With r2SCAN+rVV10, we obtain for the reaction [C6H6N]* + Ru(PhEt)(Et-chd) → [C6H6N]Ru(PhEt)* + Et-chd (Ru(PhEt)(Et-chd) = (1-ethyl-1,4-cyclohexadiene)(ethylbenzene)ruthenium) at a full inhibitor layer of aniline (bound by aniline → C6H6N* + ½ H2; 1.9 per nm²), less one molecule per cell, on Ru(0001) (clean surface) (1.57 nm² cell) (remark: not checked against measurements) a net reaction energy with reactants and products at infinite separation of -1.50 eV.

With optB88-vdW//rev-vdW-DF2, we obtain for the reaction Mo(PF2)(PF3)2* → Mo(PF2)(PF3)* + PF3* on Mo(110) (remark: this method puts whole depositions too far uphill) a reaction energy with each species adsorbed separately of -0.68 eV.

Calculations on the reaction [C4H10O3P]* + Mo(cht)(CO)3 → [C4H10O3P]Mo(cht)(CO)2* + CO (Mo(cht)(CO)3 = tricarbonyl(cycloheptatriene)molybdenum) at a full inhibitor layer of butylphosphonic acid (bound by BuPO3H2 + OH* → PC4H10O3* + H2O; 3.4 per nm²) on amorphous SiO2 surface with an OH density of 4.1 nm⁻² (1.45 nm² cell) with r2SCAN+rVV10 (remark: not checked against measurements; one patch of a glass that a learned potential made; the slab has a lower form) yield a reaction energy to the adsorbed products, relative to the separated reactants of 0.63 eV.

Calculations on the elementary step *Al(CH3)3 + *WOCl4 → *Al(CH3)3Cl + *WOCl3 on the W(110) surface with r2SCAN+rVV10//rev-vdW-DF2 (remark: this method puts whole depositions too far uphill; a bond is so stretched that an adsorbate may be little more than its pieces) yield a reaction energy with each species adsorbed separately of -1.27 eV.

With optB88-vdW//rev-vdW-DF2, we obtain for breakdown of Si(CH3)2 already adsorbed on iridium (111) into SiCH3* and CH3* (remark: not checked against measurements) a reaction energy with each species adsorbed separately of -0.36 eV.

With rev-vdW-DF2, we obtain for the elementary step CN_ads → C_ads + N_ads at the Si-terminated Mo3Si(110) surface (remark: not checked against measurements) a reaction energy with each species adsorbed separately of 0.38 eV.

With optB88-vdW//rev-vdW-DF2, we obtain for the ScBr3* + AlI2* → AlBrI2* + ScBr2* step on the (111) surface of Al3Sc with mixed Al/Sc termination (remark: this method puts whole depositions too far uphill) a reaction energy with each species adsorbed separately of 0.74 eV.

Calculations on TaNI* dissociation into TaI* and N* on the N-terminated ε-TaN(10-11) surface with RPBE//rev-vdW-DF2 (remark: this method puts whole depositions too far uphill) yield a reaction energy with each species adsorbed separately of 0.86 eV.